Simulation summary

formula, symmetry, system, method, remark, result
low quartz (silicon(IV) oxide), -, "(Liᵢ + C_{Si}) complex, charge 0, spin 1/2, about C1 symmetry, nucleus: O with 1 C at 1.40 Å, 1 Si at 1.66 Å and 1 Li at 1.98 Å, 1.4 Å from the atom with the most spin", PBEsol on HSE06 geometries, -, ¹⁷O Fermi contact term -19.7 MHz; anisotropic ¹⁷O hyperfine coupling constant b (A∥ = a + 2b) -13.2 MHz; e²qQ/h for ¹⁷O -8.65 MHz; Voronoi atomic spin population ρ 0.072 electrons
reaction Ir(EtCp)(cod)* → Ir(EtCp)* + cod* on Ir(211) precovered with 7.7 NH per nm², -, "1.82 nm² cell, cod: 1,5-cyclooctadiene", optB88-vdW//rev-vdW-DF2, "the same calculation in rev-vdW-DF2 missed its lab check on clean surfaces' barriers; the path may rise further; only an estimate, as no saddle converged", TS energy vs. gas-phase reactant 0.91 eV
pristine monoclinic HfO₂(1̄11), -, "F atom (in F5W; bonded to W, and to Hf of the surface; F-W 1.98 Å, F-surface Hf 2.17 Å) of the adsorbed product of the step WF6 → WF5* + F*, adsorption density 0.76 nm⁻²", PBEsol ΔSCF on r2SCAN+rVV10 geometries, not checked against measurements; the product may have lower forms, "EB(F 1s) − EB(F 1s, F bonded to W in WF₆ gas) -2.31 eV"
wurtzite GaN, P63mc, "interstitial Mo, charge +2, spin 1, about Cs symmetry, nucleus: N with 3 Ga at 1.93 to 1.96 Å and 1 Mo at 2.08 Å, 2.08 Å from the atom with the most spin", HSE06, -, a_iso(¹⁴N) 0.95 MHz; dipolar hyperfine coupling T of ¹⁴N (A∥ = A_iso + 2T) -1.90 MHz; e²Qq/h (¹⁴N) -1.38 MHz; quadrupole asymmetry parameter 0.21; Voronoi atomic spin population ρ 0.149 electrons; PAW-sphere s spin population of the atom 0.002 electrons
Si₃H₈* → SiH₃SiHSiH₃* + H* on the Si-terminated tetragonal MoSi₂(112) surface with 2.4 (CH₃)₃CN/nm² preadsorbed, -, lateral cell area: 1.65 nm², harmonic transition-state theory on rev-vdW-DF2, "this method missed its lab check on clean surfaces' barriers; the barrier may be too low, as DFT didn't follow the whole path", "log10 of the forward rate constant in s⁻¹ at 200 °C 3.9; log10 of the forward rate constant in s⁻¹ at 300 °C 5.2; log10 of the forward rate constant in s⁻¹ at 400 °C 6.2; common logarithm of the reaction probability per surface collision from the gas phase at 300 °C, layer blocking not included -8.1"
amorphous Ga-Zn oxide (Ga:Zn = 1:1), -, "Ga atom (bonded to 4 O; 3.24 Å from the defect) at an O vacancy (charge +2; the missing O was bonded to 1 Ga and 3 Zn; nearest metals Ga at 2.1 Å, Zn at 2.7 Å, Zn at 2.8 Å, Zn at 2.9 Å and Ga at 3.2 Å)", LAK on r2SCAN geometries, such values missed their lab check; a learned potential made the glass; includes a lasting rearrangement of the glass, ⁷¹Ga C_Q -8.0 MHz
bare rutile GeO2(110), -, "reaction Ge(hfac)2* + Hhfac(g) → Ge(hfac)3* + H* (on O) at a top Ge atom (originally bonded to 5 O), 1.43 nm² cell", HSE06-D3(BJ)//r2SCAN+rVV10, not checked against measurements; a state may be metastable; crowded by its periodic images; sensitive to the slab's thickness, energy of reaction for ligand uptake -0.88 eV
AlN in the zinc blende structure with magnesium occupying 6.25% of the cation sites and compensating vacancies at 2.08% of the nitrogen sites, -, "zero external stress, random alloy modelled by one Al₄₅Mg₃N₄₇ SQS", PBEsol, not checked against measurements, unit-cell dimension a 4.404 Å
vapor-phase ligand metathesis of WH(CH₃)₅ with SiH₄ giving WH₂(CH₃)₄ and SiH₃CH₃, -, -, transition-state theory with Eckart tunneling on r2SCAN-D4//ωB97X-D3(BJ), not checked against measurements, log₁₀ of the rate coefficient in cm³ molecule⁻¹ s⁻¹ at 100 °C in the high-pressure limit -19.7; log₁₀ of the rate coefficient in cm³ molecule⁻¹ s⁻¹ at 200 °C in the high-pressure limit -18.6; log₁₀ of the rate coefficient in cm³ molecule⁻¹ s⁻¹ at 300 °C in the high-pressure limit -17.9; log₁₀ of the rate coefficient in cm³ molecule⁻¹ s⁻¹ at 400 °C in the high-pressure limit -17.4
amorphous phase of Zn₂SiO₄, -, "reaction Si-O + NH3 → Si-NH2 + H-O of one molecule with one Si-O bond, at a 1.63 Å Si–O bond taken as representative, attacked Si coordinated to 4 O, leaving O to 1 Si and 2 Zn at angles of 124° and 129° to the bond, IS with the molecule adjacent", r2SCAN+rVV10, a learned potential made the glass; other bonds change too, q_Bader(attacked Si) 3.22 e; net atomic charge of the leaving O from Bader analysis -1.47 e; partial charge (Bader) on the molecule's N -1.28 e; Bader charge on the transferred H atom 0.46 e
trigonal Ni₂Al₃, P3̄m1, "vacancy-mediated migration of antimony, Sb on an Ni site next to an Ni vacancy, the lowest-energy complex having Sb shifted to Al's site, μ limits set by elemental references or spontaneous vacancies, other phases excluded", r2SCAN, this method missed its lab check; may not be converged with the cell's size; an upper bound; diffusion in real samples may be far faster, "activation energy of diffusion with equilibrium vacancies, Ni-rich 3.42 eV; activation energy of diffusion with equilibrium vacancies, Al-rich 1.82 eV"
a-In-Ga-O (cation ratio In:Ga = 1:1), -, "O atom (bonded to 1 In and 2 Ga; 2.71 Å from the defect) at an O vacancy (charge 0; the missing O was bonded to 3 In and 1 Ga; nearest metals Ga at 1.6 Å, In at 2.1 Å, In at 2.6 Å, In at 2.6 Å and Ga at 3.6 Å)", r2SCAN, not checked against measurements; a learned potential made the glass; with the core hole its sign may differ, O 1s BE shift (initial state only) vs. mean O BE of the defect-free film 0.66 eV; initial-state O 1s core-level binding energy shift relative to the same atom in the defect-free structure 0.26 eV